[PET-MAD-S 1.6 (machine-learned potential)] Hg6S2Se3Te [P1, triclinic]: volume = 29.4 A^3/atom
[r2SCAN] ScV5 [Cmmm], on the lattice of ScMo5 (remark: without LO-TO splitting): highest Γ-point phonon frequency = 243 cm-1